DFT results

formula	case	functional	remark	molecular adsorption energy (negative if bound) [eV]
methylated amorphous SiO₂ with 2.8 × 10¹⁴ Si-CH₃/cm² and 1.4 × 10¹⁴ OH/cm² (SiOCH model)	(2,4-dimethylpentadienyl)(ethylcyclopentadienyl)ruthenium adsorbed on a full inhibitor layer of (dimethylamino)trimethylsilane (bound by SiMe3(NMe2) + H* → SiC3H9* + C2H7N; 0.7 per nm²), 1.45 nm² cell	ωB97M-V//r2SCAN+rVV10	not checked against measurements; one patch of a glass that a learned potential made; the slab may have a lower form	-0.80
amorphous Al₂O₃ with 7.2 OH/nm²	tricarbonyl(trimethylenemethane)ruthenium adsorbed on a full inhibitor layer of acetylacetone (enol) (bound by Hacac + OH* → C5H7O2* + H2O; 3.6 per nm²), 1.11 nm² cell	ωB97M-V//r2SCAN+rVV10	not checked against measurements; one patch of a glass that a learned potential made; the slab has a lower form	-0.65
clean (111) facet of Cu	tetrakis(dimethylamido)hafnium adsorbed on a full inhibitor layer of 1-hexyne (bound by BuCCH → C6H9* + ½ H2; 6.1 per nm²), 1.48 nm² cell	optB88-vdW//r2SCAN+rVV10	not checked against measurements	-0.65
TiN(111), with a full layer of O in the places of the next N, and H on one O in three	trimethylaluminium adsorbed, 0.93 nm² cell	r2SCAN+rVV10	not checked against measurements	-1.70